First-principles data

compound	system	method	remark	result
the gas-phase dissociation Ir(C2H4)⁺ → Ir + C2H4⁺	-	ωB97M-V//ωB97X-D3(BJ)	not checked against measurements; unsure, as CCSD(T) disagrees; includes a large, rough spin-orbit shift	dissociation energy at 0 K 4.69 eV
zincblende GaN with 18.8% Ti and 6.25% charge-compensating vacancies on the cation sublattice	stress-free, one quasi-random Ga36Ti9N48 cell	HSE06 on r²SCAN+rVV10 geometries	not checked against measurements	total energy difference with respect to the wurtzite phase 38.6 meV per formula unit
H-elimination step cyclo[CH(CH2CH3)CH2CH2CH2CH2]* → cyclo[C(CH2CH3)CH2CH2CH2CH2]* + H* on an Mo(110) slab	-	harmonic transition-state theory on r²SCAN+rVV10//rev-vdW-DF2	the same calculation in rev-vdW-DF2 missed its lab check on barriers	log10 of the forward rate constant in s⁻¹ at 200 °C 5.4; log10 of the forward rate constant in s⁻¹ at 300 °C 6.5; log10 of the forward rate constant in s⁻¹ at 400 °C 7.3; 300 °C reverse rate constant per site at unit coverages, log10(k/s⁻¹) 2.9; log10 of the reactive sticking probability at 300 °C -2.3
unmodified tantalum (110)	ordered monolayer of the thiol C12H26S (R-SH → RS* + ½ H2, R = dodecyl), 3.72 molecules per nm², 2 per cell	r²SCAN+rVV10 on rev-vdW-DF2 geometries	this kind of calculation missed its lab check; such changes were mostly too negative	work-function modification Δϕ due to the coating -2.27 eV